At the DFT-PBEsol level, HfTiVN3 (space group P3m1) (+1.6% biaxial strain in the (10-10) plane) shows a calculated band gap of 0.00 eV. According to DFT-HSE06, cubic PbTiO3 (space group Pm-3m, no. 221) (relaxed from Pmmm) has a calculated band gap of 2.72 eV. According to HSEsol, TiO2 (space group Fd-3m, no. 227) has a calculated band gap of 4.84 eV. When TiO2 (phase not stated) is measured, the band gap is 3.0 eV (298 K). At the DFT-r2SCAN level, WTi2ReS8 (space group P-6m2, no. 187) shows a calculated band gap of 0.00 eV. According to PBE+D3(BJ), GeSn3S5Se3 (space group Pm, no. 6) has a calculated band gap of 0.46 eV. According to DFT-PBE, NbMnC (space group I-4m2, no. 119) has a calculated band gap of 0.00 eV. According to HSEsol, TeSe5 (space group P1) has a calculated band gap of 0.79 eV. At the r2SCAN+D3(BJ) level, TaNbC2 (space group R-3m, no. 166) (ε_biax = +3% in the (0001) plane, all other strains zero) shows a calculated band gap of 0.00 eV. At the revPBE level, Hf5Nb3N8 (space group P2/m, no. 10) (ε = -1.5% along [100], all other strain components zero) shows a calculated band gap of 0.00 eV. At the PBEsol+D3 level, In8P3As5 (space group Pm) (-1% biaxial strain in the (001) plane) (remark: doubtful: the gap is so narrow that the bands may be crossed or inverted) shows a calculated band gap of 0.02 eV. According to GW (G0W0 from PBE), h-BN has a calculated band gap of 5.08 eV. In experiments on it, the band gap is 6.4 eV (hexagonal, approximate). According to DFT-HSE06, GaAl4As5 (space group R3m) (on the lattice of GaAl4P5) has a calculated band gap of 1.81 eV. At the DFT-PBEsol level, CSi3 (space group P3m1) (at 1.5 GPa) shows a calculated band gap of 0.00 eV. According to DFT-PBEsol, PdPtNi2Si4 (space group Pm, no. 6) (+3% uniaxial deformation along [010]) has a calculated band gap of 0.00 eV. According to PBE+D3(BJ), Cd2SSe (space group P-4m2) (+3.6% shear strain between [100] and [001]) has a calculated band gap of 0.73 eV. According to DFT-r2SCAN, 4H-SiC (space group P63mc, no. 186) (starting from P63mc structure 2) has a calculated band gap of 2.60 eV. Experimentally, it has a band gap of 3.23 eV (4H, approximate).